DFT results

r2SCAN meta-GGA gives TiTaSi [Fmmm, orthorhombic] a volume of 15.7 Å³/atom.
r2SCAN with HSE06 band edges gives a Ti contact to AlGaAs₂ (110) (remark: this method failed a lab check: a barrier's change between two contacts on one III–V crystal; this method failed a lab check: a barrier's change between two nitrides or other such compounds on Si or Ge) an electron barrier of 0.753 eV and a hole barrier of 0.987 eV.
r2SCAN+rVV10 with HSE06 band edges predicts that Im-3m Nb(111) on R-3c Al2O3(0001) (remark: this method failed a lab check: a barrier's change between two metals on one substrate) has an electron barrier of 3.77 eV and a hole barrier of 4.43 eV.
r2SCAN meta-GGA gives Y₃Zr₂N₄ [P3̄m1, trigonal] a shear modulus of 75 GPa and a Young's modulus of 194 GPa.